- diamond cubic silicon, Te_{Si} defect, charge 0, atom: Te with 4 Si at 2.64 to 2.68 Å, part of the defect: PBEsol ΔSCF on r2SCAN geometries (remark: such values missed their lab check, which had only other elements; one k-point can split like atoms by about 0.3 eV; less sure, as charge may have moved towards the hole) Te 3d XPS chemical shift vs. Te on the Si site (q = +2) -1.09 eV